DFT results

According to r²SCAN+rVV10, a Ti3B4(001) [Immm]/Na2Te(110) [Fm-3m] stack, coincidence cell 2 has a shortest nearest-neighbor distance across the interface of 2.96 Å and an interfacial dipole energy of 1.62 eV.